Simulation summary

compound  symmetry  functional  remark  energy of mixing from BeTe and BeO in the F-43m structure [meV/atom]
Be4TeO3  P-43m, #215  RPA@r2SCAN  doubtful: the cell and its end members may not have kept one structure  795.4